- amorphous In-Ga-Zn oxide (In:Ga:Zn = 3:1:1), O atom (bonded to 1 In and 2 Ga; 3.94 Å from the defect) at interstitial H (charge +1; as a hydroxyl; nearest metals In at 2.5 Å, In at 2.8 Å, In at 2.9 Å, In at 3.1 Å and In at 3.1 Å): LAK on r²SCAN geometries (remark: such values missed their lab check; a learned potential made the glass) C_Q(¹⁷O) 5.17 MHz
- a-InGaZnO (In:Ga:Zn = 4:1:1), O atom (bonded to 2 In and 1 Zn; 3.93 Å from the defect) at an O vacancy holding one H (charge -1; as H on metal; the missing O was bonded to 1 In and 2 Ga; nearest metals Zn at 1.7 Å, In at 1.8 Å, In at 2.3 Å, In at 2.4 Å and Ga at 3.5 Å): LAK on r²SCAN geometries (remark: such values missed their lab check; a learned potential made the glass; metals trap two of the electrons, and in HSE06 such forms are almost never as stable as charge +1) C_Q(¹⁷O) 4.63 MHz
- a-InGaZnO4 cooled at a rate of 270 × 10¹² K/s, O atom (bonded to 3 In and 1 Zn at 1.97 to 2.21 Å), defect-free, quenched sample 7: r²SCAN with semicore states (remark: such values missed their lab check; a learned potential made the glass) C_Q(¹⁷O) 2.03 MHz
- amorphous In-Ga-Zn oxide (In:Ga:Zn = 2:1:2), O atom (bonded to 1 In, 1 Ga and 1 Zn at 1.82 to 2.06 Å), defect-free, quenched sample 1: r²SCAN with semicore states (remark: such values missed their lab check; a learned potential made the glass; the sign means little, as η is near 1) C_Q(¹⁷O) 5.03 MHz
- amorphous In-Zn oxide (In:Zn = 1:3), O atom (bonded to 2 In and 2 Zn; 3.03 Å from the defect) at an O vacancy holding one H (charge +1; as H on metal; the missing O was bonded to 1 In and 3 Zn; nearest metals Zn at 2.0 Å, Zn at 2.0 Å, In at 2.4 Å, Zn at 2.4 Å and Zn at 3.2 Å): HSE06 on r²SCAN geometries (remark: such values missed their lab check; a learned potential made the glass; the sign means little, as η is near 1) C_Q(¹⁷O) 3.65 MHz
- amorphous Ga-Zn-O with Ga:Zn = 1:2, O atom (neighbours Ga at 1.95 Å (which has 4 O), Ga at 1.95 Å (4 O), Ga at 1.97 Å (3 O), Zn at 2.20 Å (4 O); 2.59 Å from the defect) at an O vacancy (charge 0; the missing O was bonded to 2 Ga and 2 Zn; nearest metals Ga at 1.6 Å, Ga at 1.7 Å, Zn at 2.6 Å, Zn at 2.8 Å and Zn at 3.3 Å): HSE06 on r²SCAN geometries (remark: such values missed their lab check; a learned potential made the glass; includes a lasting rearrangement of the glass) C_Q(¹⁷O) 2.72 MHz, EFG tensor asymmetry 0.23
- a-InGaZnO (In:Ga:Zn = 2:1:3), O atom (neighbours Zn at 1.96 Å (which has 4 O), In at 2.05 Å (4 O), Zn at 2.13 Å (5 O), In at 2.15 Å (6 O); 3.6 Å from the defect) at an O vacancy holding one H (charge -1; as H on metal; the missing O was bonded to 1 In and 2 Zn; nearest metals Zn at 1.9 Å, Zn at 2.2 Å, In at 2.4 Å, In at 2.8 Å and Zn at 3.1 Å): HSE06 on r²SCAN geometries (remark: such values missed their lab check; a learned potential made the glass; it may ionize in a larger cell; metals trap two of the electrons, and in HSE06 such forms are almost never as stable as charge +1) C_Q(¹⁷O) 3.04 MHz, EFG tensor asymmetry 0.68
- a-InGaZnO (In:Ga:Zn = 3:1:2), O atom (bonded to 2 In, 1 Ga and 1 Zn; 3.89 Å from the defect) at interstitial H (charge -1; as H on metal; nearest metals Zn at 1.6 Å, In at 2.1 Å, Zn at 2.6 Å, Zn at 2.7 Å and Zn at 3.1 Å): r2SCAN (remark: such values missed their lab check; a learned potential made the glass; usually not the lowest form at this charge; the sign means little, as η is near 1) C_Q(¹⁷O) 2.73 MHz, EFG tensor asymmetry 0.92
- amorphous In-Ga-Zn oxide (In:Ga:Zn = 10:1:1), O atom (bonded to 4 In; 3.29 Å from the defect) at an O vacancy holding two H (charge +2; as one H on metal and a hydroxyl; the missing O was bonded to 3 In; nearest metals In at 1.8 Å, In at 2.3 Å, In at 2.3 Å, In at 3.2 Å and In at 3.6 Å): r2SCAN (remark: such values missed their lab check; a learned potential made the glass) C_Q(¹⁷O) 2.70 MHz, EFG tensor asymmetry 0.50
- a-InGaZnO (In:Ga:Zn = 1:2:1), O atom (of a hydroxyl; neighbours Ga at 1.89 Å (which has 4 O), In at 2.31 Å (6 O); H at 1.003 Å; 1.0 Å from the defect) at interstitial H (charge -1; as a hydroxyl; nearest metals Ga at 2.3 Å, In at 2.5 Å, Ga at 2.6 Å, In at 2.8 Å and Ga at 2.9 Å): HSE06 on r²SCAN geometries (remark: such values missed their lab check; a learned potential made the glass; it may ionize in a larger cell; metals trap two of the electrons, and in HSE06 such forms are almost never as stable as charge +1; includes a lasting rearrangement of the glass) C_Q(¹⁷O) 6.14 MHz, EFG tensor asymmetry 0.36
- amorphous In-Ga-Zn oxide (In:Ga:Zn = 4:2:3), O atom (bonded to 2 In and 2 Zn; 3.33 Å from the defect) at an O vacancy (charge 0; the missing O was bonded to 2 In and 2 Zn; nearest metals In at 1.7 Å, In at 2.2 Å, Zn at 2.2 Å, Zn at 2.6 Å and In at 3.4 Å): LAK on r²SCAN geometries (remark: such values missed their lab check; a learned potential made the glass; the sign means little, as η is near 1) C_Q(¹⁷O) -0.66 MHz
- In2O3 (amorphous), O atom (bonded to 3 In at 1.97 to 2.12 Å), defect-free, quenched sample 4: r²SCAN with semicore states (remark: such values missed their lab check; a learned potential made the glass) C_Q(¹⁷O) 5.25 MHz
- a-InGaZnO (In:Ga:Zn = 5:1:3), O atom (bonded to 4 In at 2.15 to 2.22 Å) (the 2nd highest in coupling of 3 such), defect-free, quenched sample 1: r²SCAN with semicore states (remark: such values missed their lab check; a learned potential made the glass) C_Q(¹⁷O) -2.07 MHz
- a-InGaZnO (In:Ga:Zn = 1:3:2), O atom (bonded to 1 In, 1 Ga and 2 Zn; 2.67 Å from the defect) at an O vacancy (charge 0; the missing O was bonded to 1 Ga and 3 Zn; nearest metals Zn at 1.4 Å, Ga at 1.6 Å, Zn at 2.0 Å, Zn at 2.0 Å and Ga at 3.1 Å): LAK on r²SCAN geometries (remark: such values missed their lab check; a learned potential made the glass; the sign means little, as η is near 1) C_Q(¹⁷O) -3.09 MHz
- amorphous In-Zn-O with In:Zn = 1:2, O atom (bonded to 2 In and 2 Zn; 2.85 Å from the defect) (the higher in coupling of 2 such) at an O vacancy holding two H (charge 0; as two H on metals; the missing O was bonded to 4 In; nearest metals In at 2.3 Å, In at 2.6 Å, In at 2.6 Å, In at 2.8 Å and Zn at 3.0 Å): r2SCAN (remark: such values missed their lab check; a learned potential made the glass) C_Q(¹⁷O) 2.95 MHz, EFG tensor asymmetry 0.01
- amorphous In-Ga-Zn oxide (In:Ga:Zn = 5:1:6), O atom (bonded to 2 In and 1 Zn; 2.87 Å from the defect) at an O vacancy holding two H (charge +2; as one H on metal and a hydroxyl; the missing O was bonded to 3 In; nearest metals In at 2.0 Å, In at 2.3 Å, In at 2.6 Å, In at 2.9 Å and In at 3.3 Å): r2SCAN (remark: such values missed their lab check; a learned potential made the glass) C_Q(¹⁷O) 4.89 MHz, EFG tensor asymmetry 0.57
- amorphous In-Ga-O with In:Ga = 1:2, O atom (bonded to 1 In and 2 Ga; 3.62 Å from the defect) at interstitial H (charge +1; as a hydroxyl; nearest metals Ga at 2.5 Å, Ga at 2.5 Å, Ga at 2.7 Å, Ga at 3.3 Å and Ga at 3.5 Å): r2SCAN (remark: such values missed their lab check; a learned potential made the glass) C_Q(¹⁷O) 5.26 MHz, EFG tensor asymmetry 0.14
- amorphous In-Ga-Zn oxide (In:Ga:Zn = 2:2:1), O atom (bonded to 2 In and 1 Zn at 1.91 to 2.14 Å), defect-free, quenched sample 7: r²SCAN with semicore states (remark: such values missed their lab check; a learned potential made the glass) C_Q(¹⁷O) 3.07 MHz
- a-InGaZnO (In:Ga:Zn = 1:1:2), O atom (bonded to 2 In and 2 Zn; 3.90 Å from the defect) at interstitial H (charge -1; as H on metal; nearest metals Ga at 1.6 Å, Zn at 1.9 Å, Zn at 2.3 Å, In at 3.0 Å and Zn at 3.2 Å): HSE06 on r²SCAN geometries (remark: such values missed their lab check; a learned potential made the glass; usually not the lowest form at this charge; includes a lasting rearrangement of the glass) C_Q(¹⁷O) 3.16 MHz
- Ga2O3 (amorphous), O atom (bonded to 3 Ga at 1.82 to 1.95 Å) (the lower in coupling of 2 such), defect-free, quenched sample 2: LAK on r²SCAN geometries (remark: such values missed their lab check; a learned potential made the glass) C_Q(¹⁷O) 4.16 MHz
- amorphous In-Ga-Zn oxide (In:Ga:Zn = 1:3:6), O atom (bonded to 3 Zn; 3.12 Å from the defect) at an O vacancy (charge +2; the missing O was bonded to 1 Ga and 2 Zn; nearest metals Ga at 1.8 Å, Zn at 2.6 Å, Zn at 3.0 Å, Zn at 3.3 Å and Zn at 3.5 Å): LAK on r²SCAN geometries (remark: such values missed their lab check; a learned potential made the glass; includes a lasting rearrangement of the glass) C_Q(¹⁷O) 4.61 MHz
- amorphous Ga-Zn oxide (Ga:Zn = 5:1), O atom (bonded to 1 Ga and 3 Zn; 3.79 Å from the defect) at an O vacancy holding one H (charge -1; as H on metal; the missing O was bonded to 2 Ga and 2 Zn; nearest metals Ga at 1.4 Å, Ga at 1.7 Å, Ga at 2.1 Å, Ga at 3.0 Å and Ga at 3.6 Å): HSE06 on r²SCAN geometries (remark: such values missed their lab check; a learned potential made the glass; metals trap two of the electrons, and in HSE06 such forms are almost never as stable as charge +1) C_Q(¹⁷O) -2.92 MHz
- a-InGaZnO (In:Ga:Zn = 2:1:1), O atom (neighbours Zn at 1.92 Å (which has 4 O), Zn at 1.95 Å (4 O), In at 2.15 Å (6 O), Ga at 2.19 Å (5 O); 3.09 Å from the defect) at an O vacancy holding one H (charge +1; as H on metal; the missing O was bonded to 1 Ga and 2 Zn; nearest metals Ga at 1.9 Å, Zn at 2.0 Å, Zn at 2.8 Å, Zn at 3.0 Å and Zn at 3.3 Å): r2SCAN (remark: such values missed their lab check; a learned potential made the glass) C_Q(¹⁷O) 2.02 MHz, EFG tensor asymmetry 0.72
- amorphous In-Ga-O with In:Ga = 2:1, O atom (bonded to 3 In and 1 Ga; 2.63 Å from the defect) at interstitial H (charge +1; as a hydroxyl; nearest metals Ga at 2.5 Å, Ga at 2.6 Å, Ga at 2.6 Å, In at 2.8 Å and In at 2.9 Å): r2SCAN (remark: such values missed their lab check; a learned potential made the glass) C_Q(¹⁷O) -1.68 MHz, EFG tensor asymmetry 0.75
- amorphous In-Ga-O with In:Ga = 1:5, O atom (bonded to 1 In and 2 Ga; 3.09 Å from the defect) at an O vacancy holding one H (charge +1; as H on metal; the missing O was bonded to 3 Ga; nearest metals Ga at 2.0 Å, Ga at 2.2 Å, Ga at 2.7 Å, Ga at 3.0 Å and Ga at 3.3 Å): r2SCAN (remark: such values missed their lab check; a learned potential made the glass; includes a lasting rearrangement of the glass) C_Q(¹⁷O) 3.90 MHz, EFG tensor asymmetry 0.89
- amorphous Ga-Zn-O with Ga:Zn = 1:5, O atom (bonded to 1 Ga and 3 Zn at 1.77 to 2.33 Å), defect-free, quenched sample 2: r²SCAN with semicore states (remark: such values missed their lab check; a learned potential made the glass) C_Q(¹⁷O) -3.45 MHz
- amorphous In-Ga-O with In:Ga = 3:1, O atom (bonded to 3 In; 3.06 Å from the defect) at an O vacancy (charge 0; the missing O was bonded to 1 In and 2 Ga; nearest metals Ga at 1.6 Å, Ga at 1.9 Å, In at 2.0 Å, Ga at 3.2 Å and In at 3.2 Å): HSE06 on r²SCAN geometries (remark: such values missed their lab check; a learned potential made the glass) C_Q(¹⁷O) 5.68 MHz
- amorphous In-Zn-O with In:Zn = 5:1, O atom (bonded to 3 In; 3.62 Å from the defect) at interstitial H (charge -1; as a hydroxyl; nearest metals Zn at 2.4 Å, Zn at 2.5 Å, In at 2.7 Å, In at 2.7 Å and In at 3.5 Å): LAK on r²SCAN geometries (remark: such values missed their lab check; a learned potential made the glass; it may ionize in a larger cell; metals trap two of the electrons, and in HSE06 such forms are almost never as stable as charge +1; includes a lasting rearrangement of the glass) C_Q(¹⁷O) 4.43 MHz